Relaxed structures from a DFT study of the ligand transfer F* + Al(NMe2)3 → NMe2* + AlF(NMe2)2, which hands NMe2 to a top Zn atom (originally bonded to 4 F and 1 O) on fluorinated wurtzite ZnO(10-10), with 11.9 F per nm²

They can include metastable forms and reference structures, such as a clean host or a free molecule. Learned potentials proposed many of the starting structures, and made any amorphous part.

A slab (AlC6F32H18N3O48Zn64, net moment 0.4 μB), relaxed in r2SCAN+rVV10 with the first 72 atoms held:
172
Lattice="12.232 0 0 -5.4269 10.9622 0 0 0 30" pbc="T T F"
F 7.604 2.604 6
F 3.189 5.344 6
F -1.225 8.085 6
F 6.592 10.825 6
F 5.708 0.108 6.566
F 1.293 2.848 6.566
F 9.11 5.589 6.566
F 4.696 8.329 6.566
Zn 0.763 1.065 7.164
Zn 8.58 3.806 7.164
Zn 4.166 6.546 7.164
Zn -0.249 9.287 7.164
Zn 6.806 1.475 7.353
Zn 2.391 4.216 7.353
Zn -2.023 6.957 7.353
Zn 5.794 9.697 7.353
O 2.419 0.333 7.753
O 10.237 3.073 7.753
O 5.822 5.814 7.753
O 1.407 8.554 7.753
F 8.484 0.379 7.923
F 4.069 3.119 7.923
F -0.345 5.86 7.923
F 7.472 8.6 7.923
O 11.643 0.29 8.563
Zn 10.093 1.431 8.645
O 7.228 3.031 8.563
Zn 5.678 4.171 8.645
O 2.813 5.771 8.563
Zn 1.264 6.912 8.645
O -1.601 8.512 8.563
Zn -3.151 9.652 8.645
Zn 3.641 1.34 8.679
Zn -0.774 4.081 8.679
Zn 7.043 6.822 8.679
Zn 2.629 9.562 8.679
F 5.519 0.695 8.988
F 1.105 3.436 8.988
F 8.922 6.176 8.988
F 4.507 8.917 8.988
Zn 12.2 0.006 10.413
Zn 7.785 2.747 10.413
Zn 3.371 5.487 10.413
Zn -1.044 8.228 10.413
O 9.46 1.704 10.505
O 5.045 4.444 10.505
O 0.63 7.185 10.505
O -3.784 9.925 10.505
O 3.331 1.725 10.573
O -1.083 4.466 10.573
O 6.734 7.206 10.573
O 2.319 9.947 10.573
Zn 6.114 0.017 10.766
Zn 1.699 2.757 10.766
Zn -2.716 5.498 10.766
Zn 5.102 8.238 10.766
Zn 9.171 0.023 11.44
Zn 10.832 2.724 11.447
Zn 4.756 2.763 11.44
Zn 0.342 5.504 11.44
Zn 6.417 5.465 11.447
Zn -4.073 8.244 11.44
Zn 2.002 8.205 11.447
Zn -2.412 10.946 11.447
O 0.27 1.677 11.48
O 6.446 1.766 11.519
O 8.087 4.417 11.48
O 2.031 4.507 11.519
O -2.384 7.247 11.519
O 3.673 7.158 11.48
O -0.742 9.898 11.48
O 5.433 9.988 11.519
O 2.501 0.284 13.346
O 8.636 0.351 13.336
Zn 0.812 1.301 13.323
O 10.266 3 13.3
O 4.269 3.157 13.314
O -0.17 5.851 13.343
Zn 4.215 6.842 13.344
O 1.443 8.462 13.347
O 7.669 8.612 13.321
Zn -0.214 9.533 13.341
Zn 6.986 1.421 13.368
Zn 8.624 4.088 13.353
Zn 2.598 4.191 13.363
O 5.898 5.804 13.353
Zn -1.844 6.89 13.378
Zn 5.99 9.638 13.374
Zn 3.919 1.4 14.015
Zn -0.488 4.058 13.966
Zn 2.868 9.562 14.048
O 1.177 3.068 14.145
Zn 7.347 6.86 14.074
O 5.547 0.341 14.202
O 4.547 8.592 14.234
O 11.692 0.341 14.35
O 7.258 3.086 14.332
O 8.977 5.821 14.263
O 2.858 5.854 14.342
Zn 10.001 1.353 14.383
Zn 5.596 4.139 14.422
O -1.538 8.538 14.385
Zn -3.221 9.585 14.423
Zn 1.144 6.822 14.478
F -1.274 4.294 15.742
F 3.373 2.04 15.837
F 6.74 7.566 15.86
F 2.029 9.829 15.866
Zn 1.481 2.725 16.023
Zn 4.881 8.277 16.128
Zn 0.32 10.943 16.085
Zn 0.121 0.168 16.204
O 9.45 1.662 16.233
Zn 7.89 2.8 16.168
Zn 9.348 5.42 16.161
Zn 3.533 5.635 16.175
Zn -0.94 8.249 16.249
O 5.053 4.455 16.288
O -3.786 9.936 16.261
O 0.618 7.084 16.41
F 1.93 4.499 16.761
F 6.271 1.728 16.859
F -2.583 7.238 16.907
F 5.393 10.004 16.979
O 0.24 1.844 17.058
O 8.093 4.422 17.087
O 3.608 7.303 17.059
O -0.79 9.91 17.134
Zn 10.829 2.773 17.423
Zn 4.639 2.864 17.446
Zn 2.022 8.325 17.356
Zn 7.985 8.368 17.447
Zn 9.3 0.331 17.63
Zn 6.451 5.177 17.646
Zn -2.456 10.694 17.642
Zn 0.51 5.652 17.763
F -1.125 4.616 18.111
F 3.531 1.508 18.278
F 6.937 6.965 18.29
F 2.792 9.941 18.297
F 10.039 1.635 18.83
F 5.515 3.931 18.828
F -3.541 9.564 18.818
H 3.295 5.935 18.944
H 2.992 4.18 19.009
F 1.009 8.036 19.068
C 2.793 5.138 19.498
H -1.423 8.308 19.482
H 0.917 3.285 19.65
N 1.335 5.375 19.574
H -2.602 7.033 19.863
C 0.734 4.192 20.237
H 3.573 7.958 20.182
H -0.339 4.321 20.349
C -1.851 7.717 20.292
H 3.231 5.085 20.5
Al 0.911 7.01 20.472
N -0.822 6.993 21
H -2.393 8.408 20.951
H 1.19 4.046 21.223
C 3.449 8.017 21.266
H 3.585 9.069 21.552
H 4.268 7.445 21.728
N 2.155 7.52 21.68
H -2.109 5.517 21.78
C -1.347 6.239 22.11
H -0.56 5.678 22.619
H -1.83 6.894 22.851
C 1.94 7.676 23.097
H 0.936 7.356 23.378
H 2.055 8.725 23.408
H 2.664 7.09 23.682

A slab (AlC6F32H18N3O48Zn64, net moment 0.3 μB), relaxed in r2SCAN+rVV10 with the first 72 atoms held:
172
Lattice="12.232 0 0 -5.4269 10.9622 0 0 0 30" pbc="T T F"
F 7.604 2.604 6
F 3.189 5.344 6
F -1.225 8.085 6
F 6.592 10.825 6
F 5.708 0.108 6.566
F 1.293 2.848 6.566
F 9.11 5.589 6.566
F 4.696 8.329 6.566
Zn 0.763 1.065 7.164
Zn 8.58 3.806 7.164
Zn 4.166 6.546 7.164
Zn -0.249 9.287 7.164
Zn 6.806 1.475 7.353
Zn 2.391 4.216 7.353
Zn -2.023 6.957 7.353
Zn 5.794 9.697 7.353
O 2.419 0.333 7.753
O 10.237 3.073 7.753
O 5.822 5.814 7.753
O 1.407 8.554 7.753
F 8.484 0.379 7.923
F 4.069 3.119 7.923
F -0.345 5.86 7.923
F 7.472 8.6 7.923
O 11.643 0.29 8.563
Zn 10.093 1.431 8.645
O 7.228 3.031 8.563
Zn 5.678 4.171 8.645
O 2.813 5.771 8.563
Zn 1.264 6.912 8.645
O -1.601 8.512 8.563
Zn -3.151 9.652 8.645
Zn 3.641 1.34 8.679
Zn -0.774 4.081 8.679
Zn 7.043 6.822 8.679
Zn 2.629 9.562 8.679
F 5.519 0.695 8.988
F 1.105 3.436 8.988
F 8.922 6.176 8.988
F 4.507 8.917 8.988
Zn 12.2 0.006 10.413
Zn 7.785 2.747 10.413
Zn 3.371 5.487 10.413
Zn -1.044 8.228 10.413
O 9.46 1.704 10.505
O 5.045 4.444 10.505
O 0.63 7.185 10.505
O -3.784 9.925 10.505
O 3.331 1.725 10.573
O -1.083 4.466 10.573
O 6.734 7.206 10.573
O 2.319 9.947 10.573
Zn 6.114 0.017 10.766
Zn 1.699 2.757 10.766
Zn -2.716 5.498 10.766
Zn 5.102 8.238 10.766
Zn 9.171 0.023 11.44
Zn 10.832 2.724 11.447
Zn 4.756 2.763 11.44
Zn 0.342 5.504 11.44
Zn 6.417 5.465 11.447
Zn -4.073 8.244 11.44
Zn 2.002 8.205 11.447
Zn -2.412 10.946 11.447
O 0.27 1.677 11.48
O 6.446 1.766 11.519
O 8.087 4.417 11.48
O 2.031 4.507 11.519
O -2.384 7.247 11.519
O 3.673 7.158 11.48
O -0.742 9.898 11.48
O 5.433 9.988 11.519
O 8.668 0.38 13.332
Zn 0.8 1.325 13.339
O 10.295 3.015 13.33
O 4.269 3.135 13.316
Zn 8.628 4.07 13.339
O -0.176 5.856 13.329
Zn 4.216 6.821 13.34
O 7.66 8.618 13.32
Zn -0.219 9.524 13.33
O 2.481 0.289 13.351
Zn 6.99 1.411 13.371
Zn 2.59 4.154 13.358
O 5.897 5.781 13.351
Zn -1.845 6.895 13.374
O 1.469 8.5 13.351
Zn 5.98 9.641 13.372
Zn 3.917 1.381 14.024
Zn -0.496 4.096 14.031
Zn 2.898 9.586 14.047
Zn 7.329 6.864 14.05
O 5.545 0.324 14.177
O 1.159 3.084 14.203
O 8.963 5.818 14.235
O 4.549 8.57 14.237
O 2.863 5.816 14.327
O 11.684 0.34 14.354
Zn 10.006 1.373 14.412
O 7.301 3.065 14.354
Zn 5.62 4.1 14.407
Zn 1.175 6.831 14.423
O -1.558 8.549 14.367
Zn -3.237 9.59 14.432
F 3.345 2.026 15.84
F -1.254 4.39 15.85
F 6.768 7.529 15.862
F 2.26 10.253 15.855
Zn 1.48 2.726 16.083
Zn 9.24 5.413 16.112
Zn 3.524 5.543 16.142
Zn 4.882 8.214 16.121
Zn 0.334 10.9 16.056
Zn 0.097 0.092 16.202
Zn 7.867 2.776 16.227
Zn -0.881 8.234 16.197
O 9.491 1.671 16.32
O 5.071 4.402 16.261
O 0.65 7.081 16.282
O -3.79 9.888 16.297
F 6.158 1.766 16.692
F -2.515 7.173 16.901
F 5.282 10.004 16.913
F 1.961 4.459 16.952
O 0.263 1.754 17.067
O 8.084 4.405 17.145
O 3.748 7.142 17.097
O -0.751 9.874 17.122
Zn 8.935 0.094 17.306
Zn 10.881 2.705 17.388
Zn 4.591 2.843 17.439
Zn 8.055 8.291 17.457
Zn 6.396 5.163 17.633
Zn 0.385 5.674 17.627
Zn -2.424 10.634 17.644
Zn 2.145 7.832 17.825
F 3.548 1.444 18.283
F -0.837 4.383 18.295
F 6.966 6.926 18.295
F 2.803 9.609 18.31
F 7.865 1.331 18.61
F 5.372 3.979 18.827
F -3.326 9.371 18.84
N 1.105 6.785 19.11
H -0.568 8.088 19.129
F 10.265 2.101 19.239
H 2.751 5.527 19.545
H 9.577 4.656 19.812
C 0.025 7.485 19.821
Al 8.742 1.858 20.006
H 7.986 5.403 20.048
C 1.933 6.032 20.063
H -0.642 6.771 20.321
C 8.724 4.714 20.488
H 1.335 5.275 20.585
H 0.431 8.158 20.586
H 1.516 10.64 20.58
N 8.149 3.411 20.711
H 2.369 6.699 20.818
N 8.831 0.424 21.101
H 6.196 4.055 21.147
H 2.679 9.414 21.088
C 2.332 10.441 21.277
H 9.052 5.173 21.433
C 6.998 3.445 21.582
H 6.605 2.439 21.747
H 10.755 0.888 21.796
H 4.933 10.125 21.809
C 9.952 0.17 21.973
H 1.932 10.463 22.303
H 7.252 3.873 22.563
H 9.666 0.233 23.034

A slab (AlC6F32H18N3O48Zn64), relaxed in r2SCAN+rVV10 with the first 72 atoms held:
172
Lattice="12.232 0 0 -5.4269 10.9622 0 0 0 30" pbc="T T F"
F 7.604 2.604 6
F 3.189 5.344 6
F -1.225 8.085 6
F 6.592 10.825 6
F 5.708 0.108 6.566
F 1.293 2.848 6.566
F 9.11 5.589 6.566
F 4.696 8.329 6.566
Zn 0.763 1.065 7.164
Zn 8.58 3.806 7.164
Zn 4.166 6.546 7.164
Zn -0.249 9.287 7.164
Zn 6.806 1.475 7.353
Zn 2.391 4.216 7.353
Zn -2.023 6.957 7.353
Zn 5.794 9.697 7.353
O 2.419 0.333 7.753
O 10.237 3.073 7.753
O 5.822 5.814 7.753
O 1.407 8.554 7.753
F 8.484 0.379 7.923
F 4.069 3.119 7.923
F -0.345 5.86 7.923
F 7.472 8.6 7.923
O 11.643 0.29 8.563
Zn 10.093 1.431 8.645
O 7.228 3.031 8.563
Zn 5.678 4.171 8.645
O 2.813 5.771 8.563
Zn 1.264 6.912 8.645
O -1.601 8.512 8.563
Zn -3.151 9.652 8.645
Zn 3.641 1.34 8.679
Zn -0.774 4.081 8.679
Zn 7.043 6.822 8.679
Zn 2.629 9.562 8.679
F 5.519 0.695 8.988
F 1.105 3.436 8.988
F 8.922 6.176 8.988
F 4.507 8.917 8.988
Zn 12.2 0.006 10.413
Zn 7.785 2.747 10.413
Zn 3.371 5.487 10.413
Zn -1.044 8.228 10.413
O 9.46 1.704 10.505
O 5.045 4.444 10.505
O 0.63 7.185 10.505
O -3.784 9.925 10.505
O 3.331 1.725 10.573
O -1.083 4.466 10.573
O 6.734 7.206 10.573
O 2.319 9.947 10.573
Zn 6.114 0.017 10.766
Zn 1.699 2.757 10.766
Zn -2.716 5.498 10.766
Zn 5.102 8.238 10.766
Zn 9.171 0.023 11.44
Zn 10.832 2.724 11.447
Zn 4.756 2.763 11.44
Zn 0.342 5.504 11.44
Zn 6.417 5.465 11.447
Zn -4.073 8.244 11.44
Zn 2.002 8.205 11.447
Zn -2.412 10.946 11.447
O 0.27 1.677 11.48
O 6.446 1.766 11.519
O 8.087 4.417 11.48
O 2.031 4.507 11.519
O -2.384 7.247 11.519
O 3.673 7.158 11.48
O -0.742 9.898 11.48
O 5.433 9.988 11.519
O 2.463 0.277 13.334
O 8.667 0.41 13.303
O 4.225 3.078 13.341
Zn 8.645 4.065 13.334
O 5.871 5.741 13.331
O -0.139 5.85 13.319
Zn 4.221 6.819 13.339
O 1.469 8.535 13.333
O 7.603 8.573 13.31
Zn -0.21 9.573 13.347
Zn 0.799 1.342 13.356
Zn 6.982 1.424 13.371
O 10.344 3.062 13.351
Zn 2.569 4.151 13.382
Zn -1.809 6.878 13.368
Zn 5.961 9.647 13.375
Zn 7.311 6.814 14.033
Zn 2.891 9.621 14.041
Zn 3.855 1.361 14.144
Zn -0.419 4.096 14.104
O 5.542 0.37 14.204
O 8.968 5.822 14.183
O 4.53 8.579 14.213
O 11.658 0.35 14.325
O 1.204 3.035 14.281
O 7.276 3.091 14.324
O 2.885 5.824 14.313
O -1.59 8.577 14.294
Zn 9.991 1.401 14.412
Zn 5.569 4.077 14.416
Zn 1.204 6.85 14.418
Zn -3.28 9.567 14.362
F -1.083 4.809 15.846
F 2.334 10.353 15.817
F 6.577 7.226 15.86
F 3.199 1.553 16.041
Zn 5.892 0.084 16.095
Zn 9.29 5.442 16.072
Zn 4.773 8.223 16.103
Zn -0.889 8.338 16.118
Zn 0.038 0.115 16.18
Zn 1.551 2.725 16.242
Zn 7.9 2.898 16.184
Zn 3.47 5.519 16.191
O 0.633 7.23 16.22
O -3.931 9.802 16.208
O 9.436 1.734 16.259
O 5.016 4.353 16.267
F 1.649 4.675 16.541
F -2.507 7.227 16.784
F 5.235 9.989 16.861
F 6.372 1.801 16.96
O 7.971 4.579 17.03
O -0.759 10.003 16.993
O 0.2 1.749 17.065
O 3.622 7.176 17.072
Zn 9.009 0.158 17.437
Zn 6.377 5.568 17.397
Zn 8.066 8.296 17.443
Zn -2.504 10.534 17.411
Zn 0.155 5.68 17.495
Zn 10.781 2.491 17.632
Zn 1.975 7.887 17.731
Zn 4.977 3.204 17.878
F 2.802 3.248 18.196
F 2.515 9.745 18.247
F -0.983 4.252 18.283
F 6.867 7.21 18.351
F -3.026 9.128 18.725
H 5.042 0.184 18.845
F 2.418 0.791 18.839
F 9.793 1.282 18.821
F 5.276 4.917 18.827
N 0.904 6.785 18.974
H -0.785 8.076 19.044
H 2.582 5.564 19.383
H 6.496 0.877 19.562
Al 2.916 2.233 19.614
N 4.808 2.164 19.625
C 5.408 0.811 19.655
C -0.153 7.491 19.716
H 0.263 1.765 19.949
C 1.739 6.016 19.91
H -0.795 6.784 20.255
H 1.161 5.219 20.39
H 0.283 8.179 20.451
H 5.182 0.315 20.605
H 6.493 3.073 20.562
C 5.422 2.937 20.735
H 2.142 6.668 20.695
H 4.973 3.924 20.819
C 0.477 2.272 20.894
H -0.15 3.175 20.936
N 1.894 2.595 21.008
H 0.153 1.604 21.702
H 5.293 2.389 21.674
C 2.191 3.221 22.275
H 3.245 3.488 22.352
H 1.605 4.142 22.42
H 1.952 2.556 23.117

A slab (C2F31H6NO48Zn64), relaxed in r2SCAN+rVV10 with the first 72 atoms held:
152
Lattice="12.232 0 0 -5.4269 10.9622 0 0 0 30" pbc="T T F"
F 7.604 2.604 6
F 3.189 5.344 6
F -1.225 8.085 6
F 6.592 10.825 6
F 5.708 0.108 6.566
F 1.293 2.848 6.566
F 9.11 5.589 6.566
F 4.696 8.329 6.566
Zn 0.763 1.065 7.164
Zn 8.58 3.806 7.164
Zn 4.166 6.546 7.164
Zn -0.249 9.287 7.164
Zn 6.806 1.475 7.353
Zn 2.391 4.216 7.353
Zn -2.023 6.957 7.353
Zn 5.794 9.697 7.353
O 2.419 0.333 7.753
O 10.237 3.073 7.753
O 5.822 5.814 7.753
O 1.407 8.554 7.753
F 8.484 0.379 7.923
F 4.069 3.119 7.923
F -0.345 5.86 7.923
F 7.472 8.6 7.923
O 11.643 0.29 8.563
Zn 10.093 1.431 8.645
O 7.228 3.031 8.563
Zn 5.678 4.171 8.645
O 2.813 5.771 8.563
Zn 1.264 6.912 8.645
O -1.601 8.512 8.563
Zn -3.151 9.652 8.645
Zn 3.641 1.34 8.679
Zn -0.774 4.081 8.679
Zn 7.043 6.822 8.679
Zn 2.629 9.562 8.679
F 5.519 0.695 8.988
F 1.105 3.436 8.988
F 8.922 6.176 8.988
F 4.507 8.917 8.988
Zn 12.2 0.006 10.413
Zn 7.785 2.747 10.413
Zn 3.371 5.487 10.413
Zn -1.044 8.228 10.413
O 9.46 1.704 10.505
O 5.045 4.444 10.505
O 0.63 7.185 10.505
O -3.784 9.925 10.505
O 3.331 1.725 10.573
O -1.083 4.466 10.573
O 6.734 7.206 10.573
O 2.319 9.947 10.573
Zn 6.114 0.017 10.766
Zn 1.699 2.757 10.766
Zn -2.716 5.498 10.766
Zn 5.102 8.238 10.766
Zn 9.171 0.023 11.44
Zn 10.832 2.724 11.447
Zn 4.756 2.763 11.44
Zn 0.342 5.504 11.44
Zn 6.417 5.465 11.447
Zn -4.073 8.244 11.44
Zn 2.002 8.205 11.447
Zn -2.412 10.946 11.447
O 0.27 1.677 11.48
O 6.446 1.766 11.519
O 8.087 4.417 11.48
O 2.031 4.507 11.519
O -2.384 7.247 11.519
O 3.673 7.158 11.48
O -0.742 9.898 11.48
O 5.433 9.988 11.519
O 2.478 0.295 13.342
O 8.667 0.39 13.306
Zn 0.795 1.329 13.347
O 10.303 3.039 13.345
O 4.247 3.126 13.307
Zn 8.617 4.07 13.348
O 5.889 5.777 13.342
O -0.166 5.87 13.303
Zn 4.204 6.809 13.345
O 1.471 8.522 13.336
O 7.65 8.606 13.311
Zn -0.214 9.55 13.347
Zn 6.987 1.406 13.375
Zn 2.569 4.146 13.374
Zn -1.841 6.892 13.377
Zn 5.971 9.626 13.377
Zn 3.913 1.374 14.052
Zn -0.502 4.128 14.062
Zn 7.325 6.853 14.06
Zn 2.9 9.601 14.054
O 5.551 0.341 14.215
O 1.133 3.082 14.215
O 8.962 5.817 14.223
O 4.535 8.559 14.221
O 11.673 0.334 14.333
O 7.266 3.071 14.335
O 2.848 5.815 14.326
O -1.568 8.559 14.334
Zn 9.996 1.372 14.419
Zn 5.588 4.105 14.409
Zn 1.168 6.853 14.419
Zn -3.244 9.587 14.419
F 3.312 2.035 15.835
F 6.717 7.516 15.838
F 2.318 10.308 15.824
F -1.069 4.798 15.854
Zn 1.425 2.705 16.108
Zn 9.277 5.439 16.123
Zn 4.824 8.173 16.113
Zn 0.432 10.924 16.112
Zn 0.074 0.052 16.182
Zn 7.898 2.803 16.192
Zn 3.469 5.534 16.172
Zn -0.896 8.277 16.18
O 9.446 1.658 16.271
O 5.021 4.389 16.252
O 0.631 7.134 16.251
O -3.806 9.871 16.269
F 6.28 1.742 16.892
F 1.874 4.465 16.9
F -2.532 7.219 16.889
F 5.274 9.947 16.875
O 0.243 1.69 17.079
O 8.028 4.462 17.054
O 3.658 7.154 17.101
O -0.793 9.935 17.057
Zn 9.029 0.083 17.456
Zn 4.603 2.837 17.454
Zn 0.198 5.592 17.528
Zn 8.025 8.307 17.463
Zn 6.364 5.19 17.63
Zn -2.453 10.666 17.631
Zn 10.803 2.406 17.656
Zn 2.003 7.815 17.786
F 2.536 9.671 18.249
F 3.519 1.472 18.269
F -0.951 4.174 18.273
F 6.927 6.953 18.272
F 9.855 1.178 18.825
F 5.367 4.003 18.812
F -3.362 9.415 18.818
N 0.931 6.701 19.009
H -0.724 8.033 19.048
H 2.55 5.406 19.442
C -0.128 7.426 19.735
C 1.741 5.923 19.961
H -0.797 6.729 20.251
H 1.127 5.177 20.478
H 0.304 8.101 20.482
H 2.188 6.577 20.718
